DFT results

SnTiCsBr6 [#5] | r2SCAN+U+rVV10 | m_h* (⊥ bc plane) 3.4 m_0 | hole eff. mass (b direction) 4.6 m_0 | c-axis hole effective mass 43 m_0
YMoN3 [C2/c] | DFT (r2SCAN) | hole mass 2° off the c-axis 0.54 m_0 | m_h at 2° to the (100) plane normal 1.8 m_0 | hole eff. mass (b direction) 2.7 m_0
CaCrTi(PO4)3 [R3c] | r2SCAN+U | in-plane (ab) hole effective mass 48 m_0
PuSr2KO6 [#14] | DFT (r2SCAN) | hole mass 14° off the c-axis 3.1 m_0 | hole eff. mass (b direction) 4.1 m_0 | m_h at 14° to the (100) plane normal 5.3 m_0
C26H34N2O4S4 [#2] | r2SCAN+rVV10 | m_h* (2° from a) 0.94 m_0 | hole effective mass at 2° from the normal to the ac plane 1.5 m_0
AuS [#12] | r2SCAN+rVV10 | m_h* (3° from a) 0.35 m_0 | hole eff. mass (b direction) 0.44 m_0 | hole effective mass at 3° from the normal to the ab plane 1.8 m_0
MoRbBr3Cl3 [#8] | r2SCAN+U+rVV10 | hole eff. mass (b direction) 3.3 m_0 | m_h* (16° from a) 3.8 m_0 | hole effective mass at 16° from the normal to the ab plane 14 m_0
CsClF4 [#140] | DFT (r2SCAN) | in-plane (ab) hole effective mass 22 m_0 | c-axis hole effective mass 8.0 m_0
C21H28N2O6 [#1] | r2SCAN+rVV10 | effective mass of holes in the a direction 0.74 m_0
C18H12N2NiS2 [#14] | r2SCAN+rVV10 | effective mass of holes in the a direction 0.59 m_0 | hole eff. mass (b direction) 5.2 m_0 | m_h* (⊥ ab plane) 8.4 m_0
K2CaS2O8 [#166] | DFT (r2SCAN) | in-plane (ab) hole effective mass 5.0 m_0 | c-axis hole effective mass 43 m_0
YZnPO [P4/nmm] | DFT (r2SCAN) | in-plane (ab) hole effective mass 0.34 m_0 | c-axis hole effective mass 2.1 m_0